Calculated properties

Mg₅Zn₃O₈ (magnesium zinc oxide) (Pm) was studied in r2SCAN (remark: doubtful: it includes the strain energy of another functional's geometry), where its ΔH_f equals -2.44 eV per atom.
ZnMgGe₂P₄ (I-4) was studied in HSE06, where its ΔH_f equals -0.31 eV per atom.
monoclinic tungstic oxide (P2₁/c) was studied in HSE06 (remark: doubtful: it includes the strain energy of another functional's geometry), where its ΔH_f equals -2.12 eV per atom. Measurements on WO3 (P21/c) find a formation enthalpy of -842.7 kJ/mol (monoclinic, 298 K).
Within PBEsol, antifluorite lithium sulphide is found to have a ΔH_f of -1.36 eV per atom. Experimentally, it has a formation enthalpy of -441.4 kJ/mol (298.15 K).
K₅H₄F (Immm) was studied in PET-MAD-S 1.6 (machine-learned potential), where its ΔH_f equals -0.82 eV per atom.
Y2Lu2S3O4 (Amm2) was studied in r2SCAN, where its ΔH_f equals -3.18 eV per atom.
Within r2SCAN-L, YSc₅C₂ (yttrium scandium carbide) (C2/m) (remark: doubtful: it includes the strain energy of another functional's geometry) is found to have a ΔH_f of -0.36 eV per atom.
Within PBEsol, LaPdNiSb₂ (lanthanum palladium nickel antimonide) (P4/nmm) is found to have a ΔH_f of -0.85 eV per atom.
Sr₃Cu₂Ge₃ (strontium copper germanide) (Cmcm) was studied in PET-OMat-S (machine-learned potential), where its ΔH_f equals -0.45 eV per atom.
Within r2SCAN, intermetallic Co₃NiAg₂Al₁₅ (Cm) (remark: doubtful: it includes the strain energy of another functional's geometry) is found to have a ΔH_f of -0.11 eV per atom.
Within r2SCAN+rVV10, NiAg7Al8 (Pm-3m) is found to have a ΔH_f of 0.00 eV per atom.
Within r2SCAN, NaAgF₂ (sodium silver fluoride) (R-3m) is found to have a ΔH_f of -2.03 eV per atom.
InTa₄Se₄S₄ (F-43m) was studied in TM (remark: doubtful: it includes the strain energy of another functional's geometry), where its ΔH_f equals -0.91 eV per atom.
Within MS1, Ni₂AlSi₃ (nickel aluminum silicide) (C222₁) (remark: doubtful: it includes the strain energy of another functional's geometry) is found to have a ΔH_f of -0.36 eV per atom.
Within r2SCAN, intermetallic TaNb₃W₄ (I4mm) is found to have a ΔH_f of -0.05 eV per atom.
Li4AlGa3Se8 (I-4m2) was studied in LDA (remark: doubtful: it includes the strain energy of another functional's geometry), where its ΔH_f equals -0.91 eV per atom.
ScCo₄Sb₂ (scandium cobalt antimonide) (P4₂/mnm) was studied in HSE06 (remark: doubtful: it includes the strain energy of another functional's geometry), where its ΔH_f equals -0.31 eV per atom.
Within OFR2, ZrRhAs (zirconium rhodium arsenide) (Pnma) (remark: doubtful: it includes the strain energy of another functional's geometry) is found to have a ΔH_f of -1.10 eV per atom.
Within PBEsol, Hf₆Si₂P (P-62m) is found to have a ΔH_f of -0.86 eV per atom.
MgGaAs (magnesium gallium arsenide) (C2) was studied in HSE06 (remark: doubtful: it includes the strain energy of another functional's geometry), where its ΔH_f equals -0.41 eV per atom.
A 2D sheet of Mg₂SeI₂ (P-3m1) (1 layer) was studied in r2SCAN+D3(BJ), where its ΔH_f equals -1.42 eV per atom.
PbSr₂B₃P₃O₁₅ (C2) was studied in MACE-MPA-0 (machine-learned potential), where its ΔH_f equals -2.67 eV per atom.
A 2D sheet of ZnPS₃ (R-3) (1 layer) was studied in r2SCAN+D3(BJ), where its ΔH_f equals -0.54 eV per atom.
MgRhSi₂ (magnesium rhodium silicide) (Cmcm) was studied in HSE06 (remark: doubtful: it includes the strain energy of another functional's geometry), where its ΔH_f equals -0.62 eV per atom.